Calculated properties

With PET-MAD-S 1.6 (machine-learned potential), we obtain for AlTaZrC [P-3m1] an energy of formation of -0.66 eV/atom. With MACE-MPA-0 (machine-learned potential), we obtain for Al3Co2 [P-3m1] an elastic constant C44 of 78.12 GPa, a Poisson's ratio (Hill average) of 0.260, a longitudinal speed of sound in a polycrystal of 7.048 km/s, a transverse speed of sound in a polycrystal of 4.014 km/s and an elastic Debye temperature of 555.3 K. Calculations on Hg3CdSeTe3 [R3m] with HISS yield a volume of 33.1 Å³/atom. With vdW-DF-C09, we obtain for Na2TlBiIBr5 [P1] (remark: doubtful: it includes the strain energy of another functional's geometry) an energy of formation of -1.34 eV/atom. With MS-B86bl, we obtain for InPt2F8 [C2/m] (biaxially strained by +3% in the (010) plane) a density of states within about 0.4 eV of the Fermi level of 0.220 states/eV per atom. With HSE06, we obtain for In4Ag2Y [P4/mmm] a density of states within about 0.2 eV of the Fermi level of 0.362 states/eV per atom. Calculations on Ag2CaSnCl6 [R3] with HSE06 yield a calculated smallest direct gap of 4.545 eV and a hole mass (harmonic mean over directions) of 2.312 m_e. Calculations on In6AsSb5 [P3m1] with PET-OMAD-S (machine-learned potential) (remark: without LO-TO splitting) yield a top optical phonon of 204 cm-1. With r2SCAN, we obtain for SrTiBr6 [R-3m] a mean electronic relative permittivity of 3.103 and a long-wavelength refractive index (mean over directions) of 1.761. With r2SCAN, we obtain for Cd8S3SeTe4 [P3m1] a lowest optical phonon at the zone centre (negative if imaginary) of 15.76 cm⁻¹, a mean lattice thermal conductivity at 300 K of 3.482 W/(m K), a lattice thermal conductivity across the c axis at 300 K of 3.693 W/(m K), a lattice thermal conductivity along the c axis at 300 K of 3.061 W/(m K) and a mean lattice thermal conductivity at 300 K with a single isotope of each element of 3.524 W/(m K). Calculations on SrSbBiO6 [P312] with optPBE-vdW yield a bulk modulus of 82 GPa. Calculations on CdSiPAs [I212121] with PBEsol yield a lowest optical phonon at the zone centre (negative if imaginary) of 52.52 cm⁻¹, a mean lattice thermal conductivity at 300 K of 7.935 W/(m K) and a mean lattice thermal conductivity at 300 K with a single isotope of each element of 8.072 W/(m K). With r2SCAN, we obtain for cubic double perovskite strontium aluminum tantalate a lowest optical phonon at the zone centre (negative if imaginary) of 57.25 cm⁻¹. With vdW-DF-cx, we obtain for SiHF3 [Cmc21] (remark: without LO-TO splitting) a top optical phonon of 2290 cm-1. With r2SCAN, we obtain for InPd2Au2 [C2/m] an electron-phonon coupling constant λ of 0.233 and an electrons' mean free path at 300 K of 19.62 nm. Calculations on VWS3Se [P3m1] (biaxially strained by +1% in the (0001) plane) with rVV10 yield a lowest optical phonon at the zone centre (negative if imaginary) of 27.32 cm⁻¹. With PBEsol, we obtain for BiZnTi [I4/mmm] a volume of 19.8 Å³/atom. With PET-OMat-S (machine-learned potential), we obtain for Ga3InN3As [Cm] a volume of 15.2 Å³/atom. Calculations on CdAg5Sr [I-4m2] (in the SrAg5In lattice) with PBEsol yield a resistivity from phonons at 300 K (in the basal plane) of 9.858 μΩ cm, a resistivity from phonons at 300 K (along c) of 13.47 μΩ cm, an electron-phonon coupling constant λ of 0.283 and an electrons' mean free path at 300 K of 15.35 nm. With HSE06, we obtain for CoAu3 [R-3m] a density of states within about 0.2 eV of the Fermi level of 0.278 states/eV per atom, a spin polarisation near the Fermi level of -12.11 % and a largest spin moment on one atom of 1.998 μB. Calculations on Al2CuNi3 [P3m1] with PBEsol yield a density of states within about 0.2 eV of the Fermi level of 0.919 states/eV per atom, a spin polarisation near the Fermi level of -18.12 %, a shear modulus (Hill average) of 56.53 GPa, a Young's modulus (Hill average) of 150.9 GPa, an elastic constant C11 of 220.4 GPa and an elastic constant C12 of 120.8 GPa. With HSE06, we obtain for SnGa2Ni2 [P-3m1] (biaxially strained by -3% in the (0001) plane) a density of states within about 0.2 eV of the Fermi level of 0.190 states/eV per atom, an energy relative to the unstrained cell of 20.84 meV/atom and a mean in-plane stress, positive in tension of -7.732 GPa. Calculations on LaHfNbO6 [P-31c] (-1% biaxial strain in the (0001) plane) with r2SCAN+D3(BJ)-ATM yield a static permittivity of 27.0. Calculations on HfHgLaP3 [P2_1/m] with PBEsol yield a density of states within about 0.4 eV of the Fermi level of 0.250 states/eV per atom.